First-principles data

We ran r2SCAN+rVV10 on amorphous silicon zirconium oxynitride (Si0.78Zr0.22O1.24N0.507) (remark: a learned potential made the glass; this method failed its lab check; its conductivities tend to be low) and found that its Allen–Feldman thermal conductivity κ_AF at 300 K is 0.880 W m⁻¹ K⁻¹ and its thermal diffusivity a (T = 300 K) is 0.445 mm²/s.

When amorphous Ta0.58Si0.19Ti0.16Hf0.07O2.29 is calculated with r2SCAN+rVV10 (remark: a learned potential made the glass; this method failed its lab check; its conductivities tend to be low), the Allen–Feldman thermal conductivity κ_AF at 300 K is 0.692 W m⁻¹ K⁻¹ and the thermal diffusivity a (T = 300 K) is 0.323 mm²/s.

When amorphous silicon-carbon-nitrogen (57 at.% Si, 31 at.% C and 12 at.% N, ρ = 2.736 g/cm³) is calculated with r2SCAN+rVV10 (remark: a learned potential made the glass; this method failed its lab check; its conductivities tend to be low), the Allen–Feldman thermal conductivity κ_AF at 300 K is 1.11 W m⁻¹ K⁻¹ and the thermal diffusivity a (T = 300 K) is 0.554 mm²/s.

When amorphous Te0.36Sb0.27Ge0.22Sn0.15 is calculated with r2SCAN+rVV10 (remark: a learned potential made the glass; this method failed its lab check; its conductivities tend to be low), the Allen–Feldman thermal conductivity κ_AF at 300 K is 0.171 W m⁻¹ K⁻¹ and the thermal diffusivity a (T = 300 K) is 0.134 mm²/s.

We ran r2SCAN+rVV10 on amorphous SiCNH (atomic ratio Si:C:N:H = 64:20:8:8, ρ = 2.580 g/cm³) (remark: a learned potential made the glass; this method failed its lab check; its conductivities tend to be low) and found that its Allen–Feldman thermal conductivity κ_AF at 300 K is 0.832 W m⁻¹ K⁻¹ and its thermal diffusivity a (T = 300 K) is 0.430 mm²/s.

When amorphous Si29C42H29 (at.%, ρ = 2.034 g/cm³) is calculated with r2SCAN+rVV10 (remark: a learned potential made the glass; this method failed its lab check; its conductivities tend to be low), the Allen–Feldman thermal conductivity κ_AF at 300 K is 0.776 W m⁻¹ K⁻¹ and the thermal diffusivity a (T = 300 K) is 0.439 mm²/s.

When amorphous tin indium gallium oxide (In/(Sn+In+Ga) = 0.39, Ga/(Sn+In+Ga) = 0.17) is calculated with r2SCAN+rVV10 (remark: a learned potential made the glass; this method failed its lab check; its conductivities tend to be low), the Allen–Feldman thermal conductivity κ_AF at 300 K is 0.778 W m⁻¹ K⁻¹ and the thermal diffusivity a (T = 300 K) is 0.317 mm²/s.

When amorphous silver-selenium (25 at.% Ag and 75 at.% Se) is calculated with r2SCAN+rVV10 (remark: a learned potential made the glass; this method failed its lab check; its conductivities tend to be low), the Allen–Feldman thermal conductivity κ_AF at 300 K is 0.192 W m⁻¹ K⁻¹ and the thermal diffusivity a (T = 300 K) is 0.120 mm²/s.

We ran r2SCAN+rVV10 on amorphous Sb0.49Te0.32Ge0.19 (remark: a learned potential made the glass; this method failed its lab check; its conductivities tend to be low) and found that its Allen–Feldman thermal conductivity κ_AF at 300 K is 0.165 W m⁻¹ K⁻¹ and its thermal diffusivity a (T = 300 K) is 0.131 mm²/s.

When amorphous silicon magnesium oxynitride (Si0.82Mg0.18O1.439N0.254) is calculated with r2SCAN+rVV10 (remark: a learned potential made the glass; the cells have voids; this method failed its lab check; its conductivities tend to be low), the Allen–Feldman thermal conductivity κ_AF at 300 K is 0.996 W m⁻¹ K⁻¹ and the thermal diffusivity a (T = 300 K) is 0.529 mm²/s.

We ran r2SCAN+rVV10 on amorphous Se0.51S0.44As0.05 (remark: a learned potential made the glass; this method failed its lab check; its conductivities tend to be low) and found that its Allen–Feldman thermal conductivity κ_AF at 300 K is 0.131 W m⁻¹ K⁻¹ and its thermal diffusivity a (T = 300 K) is 0.101 mm²/s.

When amorphous Zn65Ge25W10 oxide is calculated with r2SCAN+rVV10 (remark: a learned potential made the glass; this method failed its lab check; its conductivities tend to be low), the Allen–Feldman thermal conductivity κ_AF at 300 K is 0.646 W m⁻¹ K⁻¹ and the thermal diffusivity a (T = 300 K) is 0.263 mm²/s.

We ran r2SCAN+rVV10 on amorphous Zn50Ge25W20Al5 oxide (remark: a learned potential made the glass; this method failed its lab check; its conductivities tend to be low) and found that its Allen–Feldman thermal conductivity κ_AF at 300 K is 0.601 W m⁻¹ K⁻¹ and its thermal diffusivity a (T = 300 K) is 0.261 mm²/s.

We ran r2SCAN+rVV10 on amorphous Sn53Zn22Si15In10 oxide (remark: a learned potential made the glass; this method failed its lab check; its conductivities tend to be low) and found that its Allen–Feldman thermal conductivity κ_AF at 300 K is 0.739 W m⁻¹ K⁻¹ and its thermal diffusivity a (T = 300 K) is 0.304 mm²/s.

We ran r2SCAN+rVV10 on amorphous Ta0.8Hf0.13Si0.07Ox (remark: a learned potential made the glass; this method failed its lab check; its conductivities tend to be low) and found that its Allen–Feldman thermal conductivity κ_AF at 300 K is 0.670 W m⁻¹ K⁻¹ and its thermal diffusivity a (T = 300 K) is 0.304 mm²/s.

When amorphous Si0.83P0.17Ox is calculated with r2SCAN+rVV10 (remark: a learned potential made the glass; this method failed its lab check; its conductivities tend to be low), the Allen–Feldman thermal conductivity κ_AF at 300 K is 0.857 W m⁻¹ K⁻¹ and the thermal diffusivity a (T = 300 K) is 0.504 mm²/s.